compound & symmetry & system & functional & remark & result & expt. \\
\hline
Ga$_{2}$AlSbTe$_{6}$ & No. 8 & - & r2SCAN+rVV10 & - & formation energy per atom -0.30 eV per atom & - \\
CrF3 & R-3c & - & r2SCAN+U & - & mass density 3.52 g/cm3; formation energy with respect to competing phases 136 meV atom⁻¹ & CrF3 (rhombohedral, R-3c): density = 3.8 g/cm³ \\
CoBe$_{2}$Si & No. 225 & - & r2SCAN meta-GGA & - & formation energy per atom 0.01 eV per atom & - \\
Be$_{2}$Al$_{6}$O$_{11}$ & No. 4 & - & r2SCAN, under hydrostatic pressure & - & B (hydrostatic compression) 233 GPa & - \\
CuZnO$_{2}$ & No. 12 & - & r2SCAN+U & - & compression modulus 156 GPa & - \\
molybdenum pentoxide & No. 7 & - & r2SCAN+U & not an altermagnet & maximum spin polarization of the current over all directions 0.00 %; maximum altermagnetic splitting ΔE$_{max}$ 0.00 eV; avg. altermagnetic splitting ΔE$_{avg}$ 0.000 eV & - \\
MgNi$_{3}$P$_{2}$ & No. 12 & - & r2SCAN meta-GGA & - & formation energy per atom -0.61 eV per atom & - \\
Al$_{2}$HfSe$_{5}$ & No. 12 & - & r2SCAN+rVV10 & - & volume per atom 25.9 Å^3/atom & - \\
Bi$_{2}$SnS$_{5}$ & No. 11 & - & r2SCAN+rVV10 & - & computed VBM–CBM gap 1.23 eV & - \\
Sn$_{2}$Sb$_{2}$O$_{5}$ & No. 64 & - & r2SCAN+rVV10 & - & mass density 5.68 g/cm3 & - \\
MgZnSb2 & P4/nmm & start: HSE06 & G₀W₀@HSE06 with spin-orbit coupling & - & G₀W₀ margin of the topological class 0.33 eV; signed inversion gap at the G0W0 level (negative when bands are inverted) 0.33 eV; lasting inversion energy E$_{inv}$ at the G_0W_0 level 0.33 eV & - \\
FeTe & P63/mmc & - & r2SCAN meta-GGA & - & mass density 7.28 g/cm3 & FeTe (P4/nmm): density = 6.8 g/cm³ \\
orthorhombic ErZrSbO5 & #60 & - & r2SCAN+rVV10 & - & volume per atom 13.5 Å^3/atom & - \\
YFeCuGe2 & P21/m & (102) surface & DFT (PBEsol) & - & surface energy γ 1.43 J m⁻² & - \\
Co$_{5}$SiP$_{2}$ & No. 164 & - & r2SCAN+rVV10 & - & formation energy per atom -0.22 eV per atom & - \\
TeSO & No. 189 & - & r2SCAN+rVV10 & - & volume per atom 23.8 Å^3/atom & - \\